Relaxed structures from a DFT study of Li on Ga's site next to interstitial F in GaN (P63mc)

They can include metastable forms and reference structures, such as a clean host or a free molecule. Learned potentials proposed many of the starting structures, and made any amorphous part.

A periodic cell (FGa77LiN78, charge -3), relaxed in HSE06:
157
Lattice="11.1438 -2.7574 5.1846 -1.592 -8.2721 10.3692 6.3679 -5.5148 -10.3692" pbc="T T T"
N 7.97 -6.449 -8.421
Ga 6.368 -7.349 -7.786
N 6.368 -7.335 -5.858
N 9.548 -7.36 -5.816
N 12.73 -7.353 -5.821
N 4.766 -4.582 -5.824
Ga 6.391 -9.19 -5.187
Ga 9.545 -9.2 -5.168
Ga 7.945 -6.45 -5.151
Ga 4.776 -6.43 -5.194
Ga 11.138 -6.438 -5.176
N 6.606 -9.133 -3.358
N 4.78 -6.366 -3.283
N 9.623 -9.195 -3.222
N 12.753 -9.189 -3.238
N 15.919 -9.197 -3.245
N 7.973 -6.408 -3.211
N 11.147 -6.431 -3.222
N 3.182 -3.66 -3.225
N 6.379 -3.66 -3.236
Li 4.778 -10.057 -2.609
Ga 7.977 -10.105 -2.613
Ga 11.174 -10.115 -2.581
Ga 14.336 -10.114 -2.602
Ga 6.329 -7.422 -2.585
Ga 9.539 -7.359 -2.59
Ga 12.737 -7.354 -2.588
Ga 15.907 -7.364 -2.581
Ga 4.782 -4.593 -2.61
Ga 7.961 -4.595 -2.586
F 4.778 -8.423 -1.89
N 14.332 -10.097 -0.675
N 6.377 -12.892 -0.632
N 7.974 -10.112 -0.639
N 11.16 -10.116 -0.629
N 12.741 -7.354 -0.635
N 3.113 -7.31 -0.579
N 6.443 -7.309 -0.574
N 9.575 -7.35 -0.629
N 4.781 -4.6 -0.646
N 7.977 -4.574 -0.628
N 11.147 -4.587 -0.63
N 3.193 -1.847 -0.64
N 4.777 -10.2 -0.336
Ga 4.776 -11.99 0.037
Ga 11.15 -11.958 0.009
Ga 14.305 -11.95 -0.006
Ga 7.947 -11.944 -0.006
Ga 3.219 -9.2 -0.023
Ga 6.335 -9.2 -0.02
Ga 9.553 -9.196 -0.002
Ga 12.757 -9.203 0.025
Ga 4.777 -6.465 -0.021
Ga 7.991 -6.415 0.022
Ga 11.156 -6.431 0.005
Ga 14.326 -6.431 0.008
Ga 3.192 -3.687 -0.011
Ga 6.368 -3.683 -0.004
Ga 1.602 -0.925 -0.006
N 14.091 -11.891 1.823
N 3.188 -3.682 1.942
N 9.541 -14.715 1.958
N 4.772 -12.012 2.016
N 7.935 -11.955 1.959
N 11.074 -11.956 1.957
N 3.154 -9.181 1.982
N 6.392 -9.181 1.985
N 9.555 -9.189 1.957
N 12.729 -9.162 1.966
N 1.57 -6.429 1.964
N 4.772 -6.437 1.957
N 7.975 -6.423 1.981
N 11.145 -6.42 1.959
N 6.361 -3.683 1.954
N 9.541 -3.677 1.961
Ga 4.773 -10.124 2.513
Ga 6.364 -12.89 2.616
Ga 9.522 -12.871 2.597
Ga 12.719 -12.861 2.567
Ga 14.372 -10.179 2.595
Ga 7.96 -10.111 2.59
Ga 11.16 -10.115 2.581
Ga 3.172 -7.354 2.584
Ga 6.372 -7.354 2.582
Ga 9.561 -7.353 2.592
Ga 12.739 -7.351 2.595
Ga 1.593 -4.597 2.581
Ga 4.773 -4.607 2.588
Ga 7.963 -4.588 2.595
Ga 11.144 -4.576 2.586
Ga 3.181 -1.853 2.599
Ga 6.366 -1.842 2.592
N 12.724 -12.867 4.541
N 4.773 -10.115 4.518
N 7.96 -10.119 4.549
N 11.124 -10.111 4.544
N 3.185 -7.352 4.546
N 6.366 -7.351 4.546
N 9.551 -7.354 4.546
N 1.62 -4.61 4.506
N 4.779 -4.594 4.541
N 7.953 -4.599 4.548
N 11.141 -4.591 4.544
N 14.313 -15.643 4.552
N 6.375 -12.879 4.567
N 9.543 -12.874 4.555
N 1.583 -10.107 4.555
N 12.724 -7.336 4.551
Ga 12.743 -14.696 5.177
Ga 7.957 -11.953 5.198
Ga 11.149 -11.95 5.179
Ga 4.775 -11.946 5.171
Ga 3.19 -9.194 5.166
Ga 6.357 -9.2 5.157
Ga 9.545 -9.195 5.182
Ga 12.707 -9.179 5.198
Ga 1.589 -6.429 5.185
Ga 4.772 -6.432 5.177
Ga 7.956 -6.438 5.177
Ga 11.139 -6.425 5.181
Ga 6.365 -3.675 5.183
Ga 9.545 -3.675 5.176
N 12.73 -14.704 7.139
N 7.966 -11.938 7.148
N 11.134 -11.946 7.139
N 3.194 -9.192 7.13
N 6.369 -9.197 7.114
N 9.549 -9.188 7.13
N 1.608 -6.449 7.136
N 4.779 -6.434 7.129
N 7.959 -6.438 7.124
N 11.142 -6.431 7.128
Ga 9.55 -12.865 7.784
Ga 12.731 -12.862 7.781
Ga 1.596 -10.101 7.773
Ga 4.781 -10.107 7.772
Ga 7.96 -10.101 7.779
Ga 11.134 -10.107 7.787
Ga 3.184 -7.353 7.774
Ga 6.363 -7.363 7.754
Ga 9.553 -7.352 7.782
Ga -0.032 -7.316 7.772
N 4.773 -10.114 9.729
N 7.96 -10.095 9.721
N 11.143 -10.104 9.728
N 3.18 -7.357 9.731
N 6.341 -7.374 9.681
N 9.554 -7.342 9.71
Ga 7.967 -11.921 10.381
Ga 11.144 -11.93 10.385
Ga 3.184 -9.191 10.37
Ga 6.369 -9.187 10.369
Ga 9.552 -9.162 10.422
N 11.157 -11.951 12.332
N 9.551 -9.257 12.305
N 6.347 -9.208 12.32
Ga 7.99 -10.071 12.956

A periodic cell (FGa77LiN78, charge -2, net moment 1 μB), relaxed in HSE06:
157
Lattice="11.1438 -2.7574 5.1846 -1.592 -8.2721 10.3692 6.3679 -5.5148 -10.3692" pbc="T T T"
N 7.968 -6.439 -8.426
Ga 6.367 -7.344 -7.793
N 6.368 -7.328 -5.864
N 9.547 -7.357 -5.818
N 12.735 -7.347 -5.822
N 4.77 -4.598 -5.812
Ga 6.403 -9.181 -5.221
Ga 9.547 -9.198 -5.172
Ga 4.776 -6.449 -5.177
Ga 7.946 -6.448 -5.153
Ga 11.138 -6.437 -5.178
N 6.589 -9.13 -3.383
N 15.919 -9.189 -3.252
N 9.611 -9.197 -3.224
N 12.749 -9.187 -3.24
N 4.779 -6.436 -3.237
N 7.962 -6.417 -3.21
N 11.145 -6.432 -3.225
N 3.19 -3.679 -3.223
N 6.369 -3.677 -3.229
Li 4.778 -10.014 -2.963
Ga 7.964 -10.102 -2.625
Ga 11.169 -10.113 -2.584
Ga 14.334 -10.108 -2.608
Ga 6.336 -7.447 -2.577
Ga 9.539 -7.358 -2.594
Ga 12.734 -7.355 -2.589
Ga 15.903 -7.365 -2.573
Ga 4.78 -4.622 -2.6
Ga 7.961 -4.601 -2.586
F 4.778 -8.758 -1.735
N 14.331 -10.09 -0.679
N 6.378 -12.891 -0.641
N 7.955 -10.104 -0.644
N 11.155 -10.114 -0.63
N 12.739 -7.355 -0.635
N 3.132 -7.309 -0.593
N 6.425 -7.308 -0.588
N 9.566 -7.349 -0.632
N 4.781 -4.6 -0.641
N 7.973 -4.573 -0.63
N 11.147 -4.589 -0.633
N 3.194 -1.846 -0.644
N 4.776 -10.192 -0.09
Ga 4.774 -12.07 0.034
Ga 11.146 -11.956 0.006
Ga 7.949 -11.94 -0.005
Ga 14.291 -11.942 -0.039
Ga 9.556 -9.194 -0.006
Ga 12.753 -9.202 0.025
Ga 3.158 -9.15 0.029
Ga 6.395 -9.15 0.031
Ga 4.777 -6.448 -0.008
Ga 7.988 -6.407 0.014
Ga 11.153 -6.432 0.002
Ga 14.326 -6.438 0.012
Ga 3.191 -3.683 -0.011
Ga 6.368 -3.678 -0.002
Ga 1.606 -0.934 -0.011
N 14.109 -11.889 1.799
N 3.188 -3.677 1.94
N 9.541 -14.712 1.956
N 4.769 -11.989 2.002
N 11.084 -11.956 1.956
N 7.937 -11.948 1.957
N 3.153 -9.174 2.006
N 6.392 -9.174 2.009
N 9.554 -9.19 1.953
N 12.738 -9.173 1.969
N 1.575 -6.43 1.955
N 4.772 -6.435 1.962
N 7.97 -6.424 1.972
N 11.146 -6.424 1.956
N 6.362 -3.679 1.954
N 9.543 -3.677 1.958
Ga 6.37 -12.884 2.615
Ga 9.528 -12.87 2.593
Ga 12.731 -12.858 2.555
Ga 14.364 -10.204 2.603
Ga 4.772 -10.11 2.57
Ga 7.97 -10.111 2.602
Ga 11.16 -10.115 2.578
Ga 9.559 -7.352 2.589
Ga 12.738 -7.357 2.593
Ga 3.172 -7.339 2.602
Ga 6.373 -7.339 2.602
Ga 1.595 -4.595 2.573
Ga 4.773 -4.598 2.589
Ga 7.962 -4.587 2.59
Ga 11.145 -4.58 2.582
Ga 3.18 -1.847 2.597
Ga 6.367 -1.837 2.589
N 14.311 -15.641 4.54
N 12.742 -12.86 4.538
N 4.773 -10.118 4.54
N 11.131 -10.11 4.541
N 9.551 -7.354 4.544
N 12.726 -7.333 4.548
N 1.625 -4.612 4.498
N 4.78 -4.592 4.541
N 7.951 -4.6 4.544
N 11.141 -4.59 4.541
N 6.373 -12.876 4.563
N 9.546 -12.872 4.551
N 1.585 -10.113 4.561
N 7.962 -10.118 4.554
N 3.185 -7.351 4.554
N 6.365 -7.35 4.556
Ga 12.74 -14.694 5.18
Ga 4.774 -11.955 5.185
Ga 7.959 -11.954 5.198
Ga 11.145 -11.949 5.176
Ga 3.185 -9.192 5.179
Ga 6.363 -9.199 5.17
Ga 9.549 -9.193 5.183
Ga 12.71 -9.171 5.188
Ga 1.588 -6.427 5.184
Ga 4.771 -6.427 5.184
Ga 7.958 -6.436 5.18
Ga 11.138 -6.425 5.178
Ga 6.365 -3.672 5.181
Ga 9.54 -3.683 5.17
N 12.733 -14.702 7.141
N 7.963 -11.942 7.146
N 11.137 -11.948 7.136
N 3.192 -9.194 7.135
N 6.367 -9.203 7.12
N 9.55 -9.189 7.131
N 1.605 -6.446 7.135
N 4.776 -6.433 7.131
N 7.959 -6.436 7.127
N 11.142 -6.428 7.126
Ga 9.549 -12.867 7.781
Ga 12.722 -12.865 7.794
Ga 1.598 -10.112 7.771
Ga 4.777 -10.116 7.774
Ga 7.961 -10.104 7.778
Ga 11.137 -10.108 7.782
Ga 3.182 -7.353 7.774
Ga 6.36 -7.364 7.751
Ga 9.553 -7.352 7.779
Ga -0.028 -7.322 7.757
N 4.771 -10.113 9.729
N 7.96 -10.098 9.721
N 11.146 -10.108 9.725
N 3.174 -7.352 9.731
N 6.335 -7.374 9.677
N 9.554 -7.342 9.712
Ga 7.967 -11.925 10.377
Ga 11.143 -11.936 10.382
Ga 3.184 -9.189 10.368
Ga 6.368 -9.187 10.363
Ga 9.553 -9.172 10.408
N 11.158 -11.956 12.33
N 6.35 -9.203 12.316
N 9.553 -9.244 12.307
Ga 7.987 -10.075 12.939

A periodic cell (FGa77LiN78, charge -1), relaxed in HSE06:
157
Lattice="11.1438 -2.7574 5.1846 -1.592 -8.2721 10.3692 6.3679 -5.5148 -10.3692" pbc="T T T"
N 7.966 -6.432 -8.424
Ga 6.368 -7.344 -7.794
N 6.371 -7.329 -5.856
N 9.551 -7.355 -5.822
N 12.741 -7.345 -5.825
N 4.771 -4.595 -5.807
Ga 6.402 -9.171 -5.204
Ga 4.775 -6.445 -5.183
Ga 7.956 -6.439 -5.171
Ga 11.142 -6.437 -5.183
N 15.923 -9.182 -3.253
N 6.487 -9.131 -3.322
N 9.581 -9.196 -3.227
N 12.74 -9.186 -3.243
N 4.776 -6.44 -3.229
N 7.967 -6.413 -3.222
N 11.144 -6.432 -3.229
N 3.19 -3.682 -3.219
N 6.366 -3.677 -3.221
Ga 7.932 -10.091 -2.619
Ga 11.154 -10.109 -2.59
Ga 14.332 -10.1 -2.616
Ga 6.368 -7.399 -2.619
Ga 9.545 -7.359 -2.599
Ga 12.733 -7.354 -2.592
Ga 15.905 -7.361 -2.569
Ga 4.778 -4.615 -2.592
Ga 7.961 -4.593 -2.589
F 4.489 -9.941 -1.601
N 14.33 -10.079 -0.685
N 6.366 -12.868 -0.639
N 7.963 -10.108 -0.637
N 11.155 -10.114 -0.635
N 3.183 -7.369 -0.636
N 6.368 -7.362 -0.637
N 9.552 -7.354 -0.638
N 12.732 -7.349 -0.638
N 4.777 -4.607 -0.635
N 7.957 -4.595 -0.635
N 11.141 -4.59 -0.636
N 3.191 -1.842 -0.638
N 4.772 -10.107 -0.205
Ga 14.288 -11.926 -0.052
Ga 11.147 -11.955 0.006
Ga 7.956 -11.947 -0.002
Ga 9.566 -9.195 -0.006
Ga 12.746 -9.192 0.008
Ga 4.773 -6.447 -0.002
Ga 7.959 -6.429 -0.007
Ga 11.142 -6.43 -0.001
Ga 14.323 -6.44 0.018
Ga 3.189 -3.679 -0.006
Ga 6.365 -3.677 0
Ga 1.601 -0.924 -0.011
Ga 4.778 -12.048 0.073
Ga 6.457 -9.146 0.076
N 14.177 -11.863 1.807
Li 15.935 -12.875 1.888
N 1.594 -6.432 1.937
N 3.186 -3.676 1.945
N 9.548 -14.71 1.955
N 4.772 -11.963 2.01
N 11.112 -11.955 1.958
N 7.946 -11.949 1.959
N 6.377 -9.188 2.012
N 9.55 -9.191 1.952
N 12.727 -9.163 1.959
N 4.771 -6.438 1.96
N 7.951 -6.439 1.952
N 11.137 -6.425 1.953
N 6.362 -3.675 1.954
N 9.532 -3.689 1.956
N 3.152 -9.175 2.058
Ga 6.374 -12.878 2.616
Ga 9.544 -12.871 2.589
Ga 12.773 -12.841 2.558
Ga 14.325 -10.159 2.56
Ga 4.769 -10.111 2.628
Ga 7.974 -10.118 2.612
Ga 11.153 -10.115 2.578
Ga 9.551 -7.351 2.584
Ga 3.174 -7.326 2.632
Ga 6.365 -7.341 2.613
Ga 12.731 -7.344 2.59
Ga 1.593 -4.595 2.576
Ga 4.774 -4.592 2.589
Ga 7.956 -4.597 2.585
Ga 11.141 -4.581 2.581
Ga 3.184 -1.842 2.593
Ga 6.378 -1.829 2.586
N 14.331 -15.616 4.539
N 9.547 -12.873 4.545
N 12.747 -12.858 4.549
N 11.145 -10.112 4.541
N 9.552 -7.352 4.539
N 12.735 -7.346 4.545
N 1.613 -4.604 4.513
N 4.779 -4.592 4.541
N 7.956 -4.596 4.541
N 11.145 -4.591 4.54
N 6.371 -12.868 4.561
N 1.585 -10.117 4.575
N 4.774 -10.112 4.568
N 7.967 -10.113 4.558
N 3.186 -7.344 4.571
N 6.367 -7.348 4.559
Ga 12.741 -14.697 5.181
Ga 4.774 -11.955 5.197
Ga 7.962 -11.953 5.193
Ga 11.136 -11.954 5.173
Ga 3.179 -9.187 5.196
Ga 6.37 -9.192 5.184
Ga 9.559 -9.188 5.184
Ga 12.737 -9.184 5.167
Ga 1.582 -6.426 5.192
Ga 4.775 -6.423 5.194
Ga 7.964 -6.432 5.185
Ga 11.141 -6.429 5.178
Ga 3.182 -3.681 5.192
Ga 6.367 -3.67 5.177
Ga 9.547 -3.674 5.164
Ga 14.221 -11.888 5.325
N 12.736 -14.702 7.144
N 11.139 -11.954 7.131
N 7.962 -11.946 7.139
N 3.189 -9.189 7.147
N 6.366 -9.196 7.126
N 9.556 -9.188 7.133
N 1.594 -6.434 7.142
N 4.774 -6.43 7.137
N 7.962 -6.434 7.133
N 11.143 -6.429 7.129
Ga 9.547 -12.866 7.78
Ga 12.707 -12.876 7.819
Ga 1.598 -10.114 7.777
Ga 4.777 -10.11 7.78
Ga 7.958 -10.108 7.765
Ga 11.149 -10.113 7.763
Ga 6.361 -7.358 7.757
Ga 9.555 -7.351 7.787
Ga -0.032 -7.332 7.751
Ga 3.177 -7.345 7.778
N 4.773 -10.113 9.733
N 7.943 -10.119 9.701
N 11.165 -10.122 9.7
N 3.177 -7.351 9.734
N 6.341 -7.368 9.687
N 9.555 -7.352 9.731
Ga 9.553 -9.227 10.35
Ga 7.956 -11.94 10.376
Ga 11.139 -11.941 10.387
Ga 3.186 -9.189 10.37
Ga 6.372 -9.187 10.364
N 9.557 -9.321 12.231
N 11.161 -11.966 12.333
N 6.365 -9.188 12.319
Ga 7.994 -10.082 12.928

A periodic cell (FGa77LiN78, net moment 1 μB), relaxed in HSE06:
157
Lattice="11.1438 -2.7574 5.1846 -1.592 -8.2721 10.3692 6.3679 -5.5148 -10.3692" pbc="T T T"
N 7.959 -6.431 -8.424
Ga 6.362 -7.341 -7.803
N 6.364 -7.336 -5.852
N 9.544 -7.356 -5.822
N 12.732 -7.351 -5.826
N 4.771 -4.598 -5.815
Ga 6.37 -9.189 -5.301
Ga 4.769 -6.439 -5.186
Ga 7.955 -6.435 -5.184
Ga 11.139 -6.438 -5.185
N 6.635 -9.038 -3.376
N 9.569 -9.191 -3.228
N 12.733 -9.188 -3.239
N 15.915 -9.184 -3.248
N 4.773 -6.44 -3.228
N 7.967 -6.419 -3.227
N 11.14 -6.434 -3.231
N 3.184 -3.683 -3.227
N 6.362 -3.68 -3.224
Ga 8.004 -10.139 -2.568
Ga 11.157 -10.113 -2.588
Ga 14.326 -10.102 -2.607
Ga 9.553 -7.351 -2.589
Ga 12.731 -7.353 -2.593
Ga 15.904 -7.357 -2.58
Ga 6.366 -7.303 -2.568
Ga 4.768 -4.602 -2.591
Ga 7.96 -4.583 -2.588
F 5.145 -9.894 -1.689
N 14.323 -10.084 -0.668
N 6.363 -12.868 -0.644
N 7.957 -10.105 -0.618
N 11.147 -10.112 -0.636
N 3.183 -7.354 -0.646
N 6.369 -7.359 -0.618
N 9.548 -7.353 -0.634
N 12.729 -7.347 -0.64
N 4.773 -4.605 -0.636
N 7.951 -4.597 -0.637
N 11.139 -4.593 -0.638
N 3.184 -1.843 -0.639
N 4.808 -10.09 -0.29
Ga 4.771 -12.041 0.043
Ga 7.949 -11.954 0.011
Ga 11.132 -11.955 0.005
Ga 14.261 -11.918 -0.025
Ga 9.571 -9.19 0.011
Ga 12.736 -9.184 0.007
Ga 4.767 -6.437 0.01
Ga 7.967 -6.42 0.011
Ga 11.142 -6.428 0.003
Ga 14.322 -6.438 0.006
Ga 3.183 -3.678 -0.005
Ga 6.36 -3.677 0.002
Ga 9.544 -3.675 0.005
Ga 1.595 -0.926 -0.012
Ga 6.482 -9.126 0.148
Li 15.711 -12.985 1.893
N 14.187 -11.877 1.862
N 1.594 -6.44 1.937
N 3.181 -3.677 1.947
N 9.541 -14.711 1.954
N 4.767 -11.954 1.981
N 11.103 -11.952 1.955
N 7.942 -11.946 1.964
N 3.175 -9.192 1.981
N 9.549 -9.19 1.961
N 12.722 -9.164 1.957
N 4.772 -6.439 1.964
N 7.951 -6.44 1.962
N 11.133 -6.429 1.955
N 6.357 -3.679 1.955
N 9.526 -3.7 1.955
N 6.39 -9.178 2.054
Ga 6.364 -12.873 2.607
Ga 9.537 -12.874 2.591
Ga 12.739 -12.853 2.561
Ga 4.772 -10.111 2.621
Ga 7.983 -10.121 2.634
Ga 11.149 -10.115 2.584
Ga 14.311 -10.142 2.566
Ga 9.55 -7.35 2.596
Ga 3.178 -7.347 2.607
Ga 6.366 -7.33 2.636
Ga 12.726 -7.343 2.592
Ga 1.594 -4.604 2.567
Ga 4.769 -4.593 2.592
Ga 7.949 -4.598 2.593
Ga 11.137 -4.587 2.583
Ga 3.178 -1.841 2.59
Ga 6.367 -1.835 2.586
N 14.322 -15.622 4.535
N 9.542 -12.875 4.545
N 12.732 -12.868 4.537
N 11.142 -10.113 4.543
N 12.729 -7.346 4.548
N 1.602 -4.607 4.518
N 4.77 -4.595 4.545
N 7.95 -4.598 4.547
N 11.139 -4.594 4.544
N 6.363 -12.869 4.555
N 1.59 -10.117 4.552
N 4.77 -10.113 4.561
N 7.966 -10.116 4.573
N 3.181 -7.353 4.555
N 9.547 -7.353 4.55
N 6.362 -7.345 4.575
Ga 12.732 -14.705 5.176
Ga 4.769 -11.953 5.194
Ga 7.957 -11.957 5.193
Ga 11.131 -11.955 5.173
Ga 14.244 -11.903 5.228
Ga 3.176 -9.192 5.192
Ga 6.365 -9.193 5.187
Ga 9.557 -9.189 5.192
Ga 12.731 -9.186 5.168
Ga 1.582 -6.437 5.184
Ga 4.765 -6.428 5.195
Ga 7.96 -6.432 5.196
Ga 11.136 -6.431 5.184
Ga 3.18 -3.679 5.183
Ga 6.361 -3.674 5.179
Ga 9.541 -3.677 5.168
N 12.732 -14.706 7.136
N 7.959 -11.953 7.138
N 11.141 -11.957 7.128
N 3.182 -9.193 7.142
N 6.359 -9.197 7.131
N 9.552 -9.192 7.143
N 1.584 -6.436 7.141
N 4.762 -6.432 7.141
N 7.955 -6.434 7.146
N 11.135 -6.435 7.144
Ga 9.55 -12.868 7.779
Ga 12.723 -12.875 7.789
Ga 1.592 -10.118 7.776
Ga 4.771 -10.112 7.779
Ga 7.95 -10.114 7.763
Ga 11.149 -10.119 7.761
Ga -0.038 -7.351 7.752
Ga 3.174 -7.359 7.78
Ga 6.353 -7.359 7.763
Ga 9.539 -7.358 7.787
N 4.765 -10.114 9.731
N 7.933 -10.126 9.699
N 11.162 -10.128 9.7
N 3.167 -7.352 9.733
N 6.334 -7.365 9.699
N 9.531 -7.363 9.758
Ga 9.546 -9.259 10.345
Ga 11.142 -11.953 10.377
Ga 3.179 -9.193 10.37
Ga 6.362 -9.193 10.363
N 9.544 -9.344 12.232
N 11.157 -11.973 12.326
N 6.356 -9.194 12.315
Ga 7.973 -10.106 12.929

A periodic cell (FGa77LiN78, charge +1), relaxed in HSE06:
157
Lattice="11.1438 -2.7574 5.1846 -1.592 -8.2721 10.3692 6.3679 -5.5148 -10.3692" pbc="T T T"
N 7.963 -6.432 -8.407
Ga 6.366 -7.349 -7.765
N 9.548 -7.353 -5.825
N 12.716 -7.352 -5.83
N 6.367 -7.34 -5.822
N 4.758 -4.605 -5.764
Ga 6.38 -9.183 -5.202
Ga 4.77 -6.452 -5.155
Ga 7.962 -6.449 -5.156
Ga 11.129 -6.427 -5.186
N 6.394 -9.169 -3.263
N 9.557 -9.186 -3.236
N 12.735 -9.187 -3.237
N 15.913 -9.189 -3.226
N 4.775 -6.439 -3.215
N 7.965 -6.43 -3.217
N 11.142 -6.429 -3.236
N 3.179 -3.675 -3.216
N 6.366 -3.676 -3.221
Ga 7.963 -10.1 -2.602
Ga 11.143 -10.108 -2.598
Ga 14.312 -10.121 -2.594
Ga 4.776 -10.006 -2.619
Ga 9.554 -7.352 -2.588
Ga 12.718 -7.353 -2.591
Ga 6.375 -7.345 -2.579
Ga 4.774 -4.599 -2.587
Ga 7.963 -4.592 -2.59
Ga 15.817 -7.411 -2.492
Li 4.777 -11.839 -0.845
N 4.776 -9.977 -0.723
N 7.963 -10.102 -0.646
N 11.144 -10.103 -0.644
N 14.325 -10.102 -0.647
N 3.164 -7.326 -0.637
N 6.386 -7.331 -0.634
N 9.557 -7.346 -0.638
N 12.735 -7.347 -0.64
N 4.781 -4.595 -0.638
N 7.962 -4.587 -0.641
N 11.148 -4.598 -0.648
N 3.195 -1.849 -0.64
Ga 8.016 -11.91 0.014
Ga 11.157 -11.937 -0.006
Ga 14.319 -11.939 -0.019
Ga 3.21 -9.186 -0.031
Ga 6.343 -9.19 -0.028
Ga 9.552 -9.18 -0.004
Ga 12.733 -9.185 -0.001
Ga 4.777 -6.439 -0.012
Ga 7.965 -6.426 -0.002
Ga 11.143 -6.432 0.001
Ga 14.311 -6.428 0.026
Ga 3.191 -3.691 -0.004
Ga 6.369 -3.676 -0.005
Ga 1.601 -0.973 0.021
F 4.776 -12.35 0.833
N 11.142 -11.94 1.948
N 14.302 -11.925 1.92
N 3.183 -9.191 1.937
N 6.37 -9.194 1.94
N 4.777 -6.435 1.946
N 3.187 -3.678 1.947
N 9.551 -3.692 1.928
N 9.545 -14.699 1.951
N 7.957 -11.947 1.958
N 9.546 -9.19 1.951
N 12.728 -9.18 1.95
N 1.585 -6.429 1.954
N 7.962 -6.433 1.952
N 11.141 -6.429 1.955
N 6.368 -3.673 1.951
N 4.775 -12.002 2.251
Ga 9.568 -12.864 2.595
Ga 12.736 -12.855 2.584
Ga 7.958 -10.1 2.596
Ga 11.141 -10.101 2.59
Ga 14.314 -10.098 2.6
Ga 4.776 -10.033 2.597
Ga 9.55 -7.352 2.589
Ga 3.182 -7.346 2.574
Ga 6.37 -7.349 2.579
Ga 12.729 -7.349 2.598
Ga 1.593 -4.59 2.581
Ga 4.778 -4.599 2.584
Ga 7.954 -4.6 2.583
Ga 11.143 -4.595 2.584
Ga 3.194 -1.852 2.594
Ga 6.358 -1.837 2.583
Ga 6.47 -12.924 2.694
N 14.081 -15.758 4.413
N 9.554 -12.861 4.548
N 12.734 -12.858 4.539
N 1.598 -10.115 4.54
N 4.775 -10.122 4.542
N 7.959 -10.11 4.548
N 11.138 -10.102 4.543
N 3.19 -7.359 4.529
N 6.364 -7.363 4.537
N 9.55 -7.35 4.544
N 12.729 -7.342 4.55
N 1.599 -4.588 4.53
N 4.776 -4.597 4.538
N 7.946 -4.61 4.541
N 11.142 -4.585 4.547
N 6.388 -12.874 4.607
Ga 12.679 -14.668 5.197
Ga 4.775 -11.954 5.209
Ga 7.978 -11.935 5.213
Ga 11.147 -11.934 5.182
Ga 3.182 -9.191 5.181
Ga 6.369 -9.196 5.186
Ga 9.551 -9.187 5.184
Ga 12.728 -9.182 5.184
Ga 1.61 -6.424 5.151
Ga 4.777 -6.435 5.172
Ga 7.951 -6.45 5.178
Ga 11.139 -6.437 5.184
Ga 3.188 -3.677 5.181
Ga 6.36 -3.678 5.179
Ga 9.538 -3.729 5.203
N 12.738 -14.706 7.14
N 11.149 -11.945 7.138
N 3.183 -9.188 7.134
N 6.366 -9.193 7.138
N 9.552 -9.186 7.14
N 1.616 -6.42 7.105
N 4.779 -6.429 7.126
N 7.96 -6.436 7.132
N 11.141 -6.422 7.137
N 7.967 -11.939 7.156
Ga 0.036 -7.364 7.644
Ga 9.557 -12.866 7.773
Ga 12.742 -12.86 7.774
Ga 1.598 -10.113 7.776
Ga 4.773 -10.109 7.775
Ga 7.963 -10.1 7.783
Ga 11.141 -10.105 7.776
Ga 6.364 -7.351 7.762
Ga 3.196 -7.349 7.766
Ga 9.552 -7.349 7.774
N 0.246 -7.487 9.599
N 4.771 -10.109 9.724
N 7.964 -10.099 9.744
N 11.143 -10.105 9.74
N 3.202 -7.351 9.723
N 6.367 -7.346 9.711
N 9.554 -7.343 9.731
Ga 7.963 -11.955 10.342
Ga 11.146 -11.958 10.342
Ga 6.353 -9.178 10.34
Ga 3.187 -9.189 10.367
Ga 9.555 -9.173 10.365
N 11.146 -11.966 12.297
N 6.344 -9.175 12.294
N 9.553 -9.17 12.369
Ga 7.925 -10.12 12.829
